DFT results

Compound & Symmetry & Theory & Result \\
\hline
SrMg2Ag3 & P6/mmm & DFT-r2SCAN & mean Sr Bader volume 21.9 Å3; mean Mg Bader volume 8.2 Å3; mean Ag Bader volume 32.8 Å3 \\
AgCo$_2$Br$_6$ & C2/c, No. 15 & r2SCAN+U+rVV10 & mean Ag Bader volume 18.2 Å3; mean Co Bader volume 14.0 Å3; mean Br Bader volume 33.8 Å3 \\
Rb$_3$CdZn$_2$F$_9$ & P$\bar{3}$m1, No. 164 & DFT-r2SCAN & mean Rb Bader volume 22.7 Å3; mean Cd Bader volume 13.6 Å3; mean Zn Bader volume 8.5 Å3; mean F Bader volume 13.8 Å3 \\
C$_{18}$H$_{12}$Br$_2$F$_4$N$_2$ & P$\bar{1}$, No. 2 & r2SCAN+rVV10 & mean C Bader volume 9.3 Å3; mean H Bader volume 6.9 Å3; mean N Bader volume 14.4 Å3; mean Br Bader volume 32.4 Å3; mean F Bader volume 15.5 Å3 \\
CeSe2S & P21/m & r2SCAN+rVV10 & mean Ce Bader volume 18.4 Å3; mean Se Bader volume 30.1 Å3; mean S Bader volume 26.0 Å3 \\
C15H19AuClN3O & P21 & r2SCAN+rVV10 & mean N Bader volume 12.4 Å3; mean H Bader volume 6.6 Å3; mean Au Bader volume 33.5 Å3; mean C Bader volume 9.6 Å3; mean O Bader volume 18.9 Å3; mean Cl Bader volume 31.4 Å3 \\
Zr$_6$MnGa$_2$ & P$\bar{6}$2m, No. 189 & DFT-r2SCAN & mean Zr Bader volume 18.3 Å3; mean Mn Bader volume 22.1 Å3; mean Ga Bader volume 25.2 Å3 \\
ZnCeRbS₃ & Cmcm, orthorhombic & r2SCAN+rVV10 & mean Rb Bader volume 28.1 Å3; mean Ce Bader volume 20.0 Å3; mean Zn Bader volume 13.4 Å3; mean S Bader volume 33.5 Å3 \\
MgNi6As4 & P-6m2 & DFT-r2SCAN & mean Mg Bader volume 5.9 Å3; mean Ni Bader volume 11.7 Å3; mean As Bader volume 17.6 Å3 \\
Bi$_2$Ta$_3$S$_6$ & P6$_3$/mcm, No. 193 & DFT-r2SCAN & mean Bi Bader volume 36.4 Å3; mean Ta Bader volume 12.9 Å3; mean S Bader volume 22.9 Å3 \\
PdAuBi & I4mm & DFT-r2SCAN & mean Pd Bader volume 18.2 Å3; mean Au Bader volume 21.2 Å3; mean Bi Bader volume 20.9 Å3 \\
Al$_5$Se$_8$ & F$\bar{4}$3m, No. 216 & DFT-r2SCAN & mean Al Bader volume 5.7 Å3; mean Se Bader volume 32.0 Å3 \\